SiO2 on Si(001), O atom (bonded to 2 Si at 1.63 to 1.64 Å with an angle of 149°; 1.6 Å from the defect's centre; 0.7 Å into the Si from the interface) at a Si dangling bond (backed by two Si and one O) (charge 0; spin moment 1 μB; 1.3 Å into the Si from the interface) in a stack by PBEsol ΔSCF on HSE06 geometries (remark: atoms' shifts narrowly missed their lab check; one small model of the interface; includes this model's interface dipole) -> initial-state (IS) core-level shift ΔE$_{IS}$ of O 1s, with the mean binding energy inside the defect-free amorphous SiO$_2$ taken as zero 0.01 eV, final-state contribution to the O 1s core-level shift relative to the mean line inside defect-free amorphous SiO$_2$ -1.53 eV
fluorinated w-ZnO(10$\bar{1}$0), 11.9 F nm⁻², surface O atom (bonded to Mo of the adsorbate; 1.0 Å above the adsorbate-free surface's top heavy atom) beside reacted MoF6 (split into F5MoO (with O from the slab, on Zn) and F (on Zn)), coverage 0.75 × 10¹⁴ cm⁻² by r²SCAN ΔSCF on r²SCAN+rVV10 geometries (remark: its lab check passed, but had no case like this; the surface is metastable, as it has a lower form; other products may be lower) -> initial-state part of BE(O 1s) − BE(substrate O 1s) 1.11 eV
La$_2$O$_3$(0001) (hexagonal, hydroxylated, 10.0 OH/nm²), surface O atom (bonded to H and La, and to Al of the adsorbate; donating an H bond to O; 0.4 Å above the adsorbate-free surface's top heavy atom) beside the adsorbed product of the step O-H* + O-AlEt2* → (O)2AlEt* + C2H6 (earlier: AlEt3 monomer binds at O-H and loses Et as C2H6), coverage 0.83 × 10¹⁴ cm⁻² by r²SCAN ΔSCF on r²SCAN+rVV10 geometries (remark: its lab check passed, but had no case like this; one of several forms of this termination; the surface is metastable, as it has a lower form; the substrate's O line converged slowly; the product may have lower forms) -> initial-state part of BE(O 1s) − BE(substrate O 1s) 1.04 eV
hydroxylated MgO(111) substrate with 13.1 × 10¹⁴ bridging OH groups/cm², O atom (in C5H5MgO3; bonded to 2 O) of the adsorbed product of the step O-Mg(C5H5)* + O3 → O-Mg(C5H5O3)* (earlier: MgCp2 binds at O-H and loses Cp as CpH), coverage 1.09 × 10¹⁴ cm⁻² by r²SCAN ΔSCF on r²SCAN+rVV10 geometries (remark: not checked against measurements; the product may have lower forms) -> initial-state part of the O 1s shift (relative to O bonded to 2 O in gaseous O3) -7.60 eV
Y$_2$O$_3$(111) (bixbyite, clean surface), O atom (bonded to Mo, and to Y of the surface) of intact adsorbed MoO2Cl2, coverage 0.52 × 10¹⁴ cm⁻² by r²SCAN ΔSCF on r²SCAN+rVV10 geometries (remark: its lab check passed, but had no case like this; partly dissociated, with a bond stretched by over 18%; at best metastable, as a reacted form is lower) -> initial-state part of BE(O 1s) − BE(substrate O 1s) 2.29 eV
bare β-Si3N4(0001), O atom (bonded to C, and to Si of the surface; O-C 1.33 Å, O-surface Si 1.71 Å; one of 2 alike) of intact adsorbed dicobalt hexacarbonyl tert-butylacetylene, coverage 0.67 per nm² by r²SCAN ΔSCF on r²SCAN+rVV10 geometries (remark: not checked against measurements; the surface is metastable, as it has a lower form; partly dissociated, with a bond stretched by over 18%; at best metastable, as a reacted form is lower; a bond of the surface opens) -> initial-state part of the O 1s shift (relative to O bonded to C in gaseous CCTBA) -0.77 eV
α-cristobalite SiO2(101) with 4.9 single silanols per nm², O atom (in C3H11AlNO3; bonded to H and O; accepting an H bond from O) of the adsorbed product of the step O-AlH2(NMe3)* + O3 → O-AlH(NMe3)(OOOH)* (earlier: AlH3(NMe3) binds at O-H and loses H as H2), coverage 0.61 per nm² by r²SCAN ΔSCF on r²SCAN+rVV10 geometries (remark: not checked against measurements; the product may have lower forms) -> initial-state O 1s CLS vs O bonded to O in O$_3$(g) -0.05 eV
Al$_2$O$_3$ on InGaZn$_4$O$_7$ (both amorphous), O atom (bonded to 3 Al at 1.73 to 1.82 Å; 3.3 Å from the defect's centre; 4.1 Å into the amorphous Al2O3 from the interface) at an O vacancy with 2 N in place of 2 O beside it (charge +5; spin moment 1 μB; 0.9 Å into the amorphous Al2O3 from the interface) in a stack by PBEsol ΔSCF on HSE06 geometries (remark: atoms' shifts narrowly missed their lab check; one small model of the interface; includes a wider rearrangement of the stack; atoms move off their sites) -> initial-state (IS) core-level shift ΔE$_{IS}$ of O 1s, with the mean binding energy inside the defect-free amorphous Al$_2$O$_3$ taken as zero 1.37 eV, final-state contribution to the O 1s core-level shift relative to the mean line inside defect-free amorphous Al$_2$O$_3$ 0.13 eV
SiO$_2$/GaN structure with polar interfaces, added O atom (bonded to 4 Ga at 1.98 to 2.22 Å; 1.4 Å into the GaN from the interface at the Ga face (0001) of GaN) at an N vacancy with added O (charge 0; spin moment 1 μB; 1.4 Å into the GaN from the interface at the Ga face (0001) of GaN) in a stack by PBEsol ΔSCF on HSE06 geometries (remark: atoms' shifts narrowly missed their lab check; one small model of the interface; includes this model's interface dipole) -> initial-state (IS) core-level shift ΔE$_{IS}$ of O 1s, with the mean binding energy inside the defect-free amorphous SiO$_2$ taken as zero 1.89 eV, final-state contribution to the O 1s core-level shift relative to the mean line inside defect-free amorphous SiO$_2$ -2.12 eV
HfO2 on Ge(001), O atom (bonded to 3 Hf at 2.06 to 2.19 Å; 3.7 Å from the defect's centre; 1.9 Å into the amorphous HfO2 from the interface) at a Ge dangling bond (backed by three Ge) (charge 0; spin moment 1 μB; 0.4 Å into the Ge from the interface) in a stack by PBEsol ΔSCF on HSE06 geometries (remark: atoms' shifts narrowly missed their lab check; one small model of the interface; includes a wider rearrangement of the stack) -> initial-state (IS) core-level shift ΔE$_{IS}$ of O 1s, with the mean binding energy inside the defect-free amorphous HfO$_2$ taken as zero -0.42 eV, final-state contribution to the O 1s core-level shift relative to the mean line inside defect-free amorphous HfO$_2$ -0.25 eV
Hf$_{0.5}$Zr$_{0.5}$O$_2$/SiO$_2$ (IL)/Si(001), O atom (bonded to 2 Si at 1.64 to 1.67 Å with an angle of 141°; 3.4 Å from the defect's centre; 1.0 Å into the amorphous SiO2 from the Si/SiO2 interface at the channel's upper face) at a Si dangling bond (backed by three Si) (charge 0; spin moment 1 μB; 0.6 Å into the Si from the Si/SiO2 interface at the channel's upper face) in a stack by PBEsol ΔSCF on HSE06 geometries (remark: atoms' shifts narrowly missed their lab check; one small model of the interface) -> initial-state contribution to the O 1s core-level shift, referenced to the mean line in the defect-free amorphous SiO$_2$ on the channel's upper face 0.08 eV, final-state (screening) part of the O 1s shift relative to the mean line inside the amorphous SiO$_2$ on the channel's upper face without the defect -0.82 eV
SiO2 on the polar faces of 4H-SiC, O atom (bonded to 2 Si at 1.60 to 1.76 Å with an angle of 116°; 2.9 Å from the defect's centre; 0.4 Å into the amorphous SiO2 from the interface at the C face (000-1) of 4H-SiC) at a Si vacancy (charge -1; spin moment 1 μB; 1.4 Å into the 4H-SiC from the interface at the C face (000-1) of 4H-SiC) in a stack by PBEsol ΔSCF on HSE06 geometries (remark: atoms' shifts narrowly missed their lab check; one small model of the interface; atoms move off their sites) -> O 1s chemical shift due to initial-state effects, relative to the same atom in the defect-free system -1.75 eV, final-state contribution to the O 1s core-level shift relative to the same atom without the defect -0.07 eV
bare Cu2O(111), O atom (bonded to C; one of 5 alike) of intact adsorbed Mo(CO)6, coverage 0.81 per nm² by r²SCAN ΔSCF on r²SCAN+rVV10 geometries (remark: its lab check passed, but had no case like this; another termination may be more stable; the surface is metastable, as it has a lower form; partly dissociated, with a bond stretched by over 18%; includes a rearrangement of the slab; a bond of the surface opens) -> initial-state part of BE(O 1s) − BE(substrate O 1s) 1.58 eV
(010) β-Ga$_2$O$_3$ hydroxylated to 5.8 bridging and 5.8 terminal OH/nm², surface O atom (bonded to H, and to O of the adsorbate; 0.2 Å above the adsorbate-free surface's top heavy atom) beside reacted atomic O (turned into HO2 (with OH from the slab, on Ga)), coverage 0.73 × 10¹⁴ cm⁻² by r²SCAN ΔSCF on r²SCAN+rVV10 geometries (remark: its lab check passed, but had no case like this; other products may be lower) -> initial-state part of BE(O 1s) − BE(substrate O 1s) 1.96 eV